{"compound": "bare (100) face of TiN", "system": "tricarbonyl(trimethylenemethane)ruthenium adsorbed on a full inhibitor layer of isopropanol (bound by iPrOH → C3H7O* + ½ H2; 5.0 per nm²), less one molecule per cell,, simulation cell cross-section 1.78 nm²", "method": "transition-state theory on optB88-vdW//r²SCAN+rVV10", "remark": "not checked against measurements; its electronic state is in doubt; with estimated vibrations", "log10 of the rate constant of molecular desorption in s⁻¹ (150 °C)": 10.1, "log10 of the rate constant of molecular desorption in s⁻¹ (250 °C)": 11.6, "log10 of the rate constant of molecular desorption in s⁻¹ (350 °C)": 12.5}
{"compound": "methylated a-SiO2 representing SiOCH, with surface densities of 2.8 nm⁻² for Si-CH3 and 1.4 nm⁻² for OH", "system": "dimethylamine adsorbed on a full inhibitor layer of (dimethylamino)trimethylsilane (bound by SiMe3(NMe2) + H* → SiC3H9* + C2H7N; 0.7 per nm²), simulation cell cross-section 1.45 nm²", "method": "transition-state theory on r²SCAN+rVV10", "remark": "this method missed its lab check on layers' densities and losses; one patch of a glass that a learned potential made; the slab may have a lower form", "log10 of the rate constant of molecular desorption in s⁻¹ (150 °C)": 12.7}